First-principles data

formula & space group & system & theory & remark & γ$_{surf}$ [J/m^2] & experimental value \\
\hline
(010)-oriented orthorhombic Mo$_{3}$W surface & Cmmm & d$_{slab}$ = 4.4 Å & WC & doubtful: it includes the strain energy of another functional's geometry & 3.20 & - \\
wurtzite AlP & P63mc & (10-10) surface, 10.0 Å film & PBE+D3 & - & 0.96 & - \\
(10$\bar{1}$0)-oriented Ru surface & - & d$_{slab}$ = 11.6 Å & AM05 & doubtful: it includes the strain energy of another functional's geometry & 3.54 & - \\
CoPtGeSi & Pmn21 & (100) surface, 3.5 Å film & r2SCAN meta-GGA & - & 1.41 & - \\
(001)-oriented HT-clinoenstatite MgSiO$_{3}$ surface & - & d$_{slab}$ = 9.9 Å & DFT (PBE) & - & 1.06 & - \\
(110)-oriented cubic BSb surface & - & d$_{slab}$ = 9.2 Å & PET-OMAD-S (machine-learned potential) & - & 1.30 & - \\
(11$\bar{2}$0)-oriented trigonal Al$_{2}$PAs surface & P3m1 & d$_{slab}$ = 5.9 Å & DFT (PBEsol) & - & 0.86 & - \\
(11$\bar{2}$0)-oriented hexagonal InAg$_{3}$ surface & P$\bar{6}$m2 & d$_{slab}$ = 4.6 Å & revPBE & - & 0.65 & - \\
(110)-oriented monoclinic V$_{2}$CaO$_{6}$ surface & C2/m & d$_{slab}$ = 13.8 Å & DFT (PBE) & - & 0.43 & - \\
(11$\bar{2}$0)-oriented rhombohedral AlAgTe$_{2}$ surface & R$\bar{3}$m & d$_{slab}$ = 8.2 Å & PBE+D4 & doubtful: it includes the strain energy of another functional's geometry & 0.61 & - \\
(0001)-oriented rhombohedral Ni$_{2}$CoFe$_{4}$ surface & R$\bar{3}$m & d$_{slab}$ = 11.5 Å & DFT (PBE) & - & 2.08 & - \\
Cd2ZnSe3 & I-4m2 & (100) surface, 4.3 Å film & DFT (PBEsol) & doubtful: it includes the strain energy of another functional's geometry & 0.29 & - \\
(110)-oriented tetragonal NiPtSi$_{2}$ surface & P4mm & d$_{slab}$ = 6.9 Å & PET-OMat-S (machine-learned potential) & - & 0.73 & - \\
(100)-oriented tetragonal Li$_{3}$Cl$_{2}$I surface & I4/mmm & d$_{slab}$ = 5.8 Å & DFT (PBEsol) & doubtful: the cell's symmetry or starting geometry may have kept it from a lower structure & 0.27 & - \\
Nb5CN4 & I4/m & (110) surface, 4.9 Å film & DFT (PBE) & doubtful: it includes the strain energy of another functional's geometry & 1.66 & - \\
rock-salt SnTe & Fm-3m & (001) surface, 19.2 Å film & SCAN & doubtful: it includes the strain energy of another functional's geometry & 0.17 & - \\
CoNiSi2 & P21 & (001) surface, 13.4 Å film & DFT (PBE) & - & 1.23 & - \\
(100)-oriented orthorhombic PdTiSi$_{2}$ surface & Pmn2$_{1}$ & d$_{slab}$ = 7.8 Å & PET-OMat-S (machine-learned potential) & - & 1.16 & - \\
(001)-oriented monoclinic PtRuGeSi surface & P2$_{1}$ & d$_{slab}$ = 9.8 Å & PET-OMat-S (machine-learned potential) & - & 1.01 & - \\
(110)-oriented B2 FeCo surface & - & d$_{slab}$ = 9.9 Å & DFT (PBE) & doubtful: it includes the strain energy of another functional's geometry & 2.53 & - \\
(100)-oriented tetragonal ZrSiO$_{4}$ surface & I$\bar{4}$m2 & d$_{slab}$ = 5.6 Å & DFT (PBE) & - & 0.59 & - \\
(110)-oriented orthorhombic Cu$_{3}$Pt surface & Pmmm & d$_{slab}$ = 8.7 Å & DFT (PBE) & - & 1.35 & - \\
wurtzite InN & P63mc & (11-20) surface, 7.1 Å film & PET-MAD-S 1.6 (machine-learned potential) & - & 1.46 & - \\
(10$\bar{1}$0)-oriented alpha-Ti surface & P6$_{3}$/mmc & d$_{slab}$ = 10.1 Å & CHGNet 0.3.0 (machine-learned potential) & - & 0.63 & Ti (P63/mmc): mean surface energy = 1.7 J/m² \\
(001)-oriented orthorhombic Al$_{3}$Zn$_{2}$ surface & Immm & d$_{slab}$ = 21.2 Å & optB88-vdW & doubtful: it includes the strain energy of another functional's geometry & 0.85 & - \\
(11$\bar{2}$0)-oriented trigonal BeGeAs$_{2}$ surface & P3m1 & d$_{slab}$ = 5.7 Å & DFT (PBE) & doubtful: it includes the strain energy of another functional's geometry & 0.64 & - \\
LiCoO2 & P63mc & (11-20) surface, 5.7 Å film & WC & doubtful: it includes the strain energy of another functional's geometry & 2.28 & - \\
Mg3NiC4 & Immm & (010) surface, 8.6 Å film & SevenNet-0 (machine-learned potential) & - & 0.90 & - \\
(001)-oriented tetragonal NiPd$_{2}$IrGe$_{2}$ surface & P$\bar{4}$m2 & d$_{slab}$ = 12.7 Å & DFT (PBE) & doubtful: it includes the strain energy of another functional's geometry & 1.16 & - \\
(100)-oriented beta-Ga$_{2}$O$_{3}$ surface & C2/m & d$_{slab}$ = 6.0 Å & DFT (PBE) & doubtful: it includes the strain energy of another functional's geometry & 0.46 & - \\
(001)-oriented face-centered cubic Li surface & - & d$_{slab}$ = 15.1 Å & PET-OMat-S (machine-learned potential) & - & 0.44 & - \\
(010)-oriented orthorhombic Au$_{2}$Na$_{2}$TeSe surface & Amm2 & d$_{slab}$ = 9.3 Å & DFT (PBEsol) & doubtful: it includes the strain energy of another functional's geometry & 0.13 & - \\